Calculated properties

| Compound | Symmetry | System | Method | Remark | Result |
|---|---|---|---|---|---|
| amorphous In-Ga-Zn oxide (In:Ga:Zn = 1:3:6) | - | Ga atom (bonded to 4 O; to 5 O without the defect; 3.27 Å from the defect) at two interstitial H from a split H2 (charge 0; as one H on metal and a hydroxyl; the metals nearest to either H are Zn at 1.7 Å, Zn at 1.8 Å, Ga at 2.3 Å, Zn at 2.5 Å and In at 2.7 Å) | r2SCAN meta-GGA | such values missed their lab check; a learned potential made the glass | ⁷¹Ga quadrupole coupling constant (C_Q) 30.1 MHz; electric-field-gradient (EFG) asymmetry η 0.87 |
| TiSi | Pnma | Pd on Ti's site, rich limits set by the pure elements or spontaneous vacancies, ignoring other compounds | r2SCAN meta-GGA | not checked against measurements | Pd impurity formation energy in the Ti-rich limit, referenced to bulk Pd 2.00 eV; Pd impurity formation energy in the Si-rich limit, referenced to bulk Pd 0.39 eV |
| reaction Rh(EtCp)(cod)* + O* → Rh(cod)* + cyclo[C(CH2CH3)(O)CHCHCHCH]* on Rh(111) precovered with 7.6 O per nm² | - | 1.57 nm² cell, cod: 1,5-cyclooctadiene | RPBE//rev-vdW-DF2 | includes a transfer of charge that depends on the cell, and is probably overstated; the layer has a lower arrangement that the search missed; the barrier may be too high, as the path starts above the reactants' lowest state; the layer rearranges into a higher form than its reference, and a lower one may exist; the search may have missed a lower arrangement of the layer; the barrier may be too low, as DFT didn't follow the whole path; a lower path may have been missed; DFT didn't follow the whole path | activation energy E<sub>a</sub> (reference: reactants adsorbed separately) 2.32 eV |
| c-silicon | - | platinum–lithium defect pair (Pt<sub>Si</sub>–Li<sub>i</sub>), charge 0, spin 1/2, about C1 symmetry, nucleus: Pt with 4 Si at 2.34 to 2.36 Å and 1 Li at 2.50 Å, part of the defect and with the most spin | PBEsol on HSE06 geometries | transition-metal guests' couplings missed their lab check; the ground state is unsure; the orbital term is left out, and may be large | anisotropic ¹⁹⁵Pt hyperfine coupling constant b (A∥ = a + 2b) 191 MHz |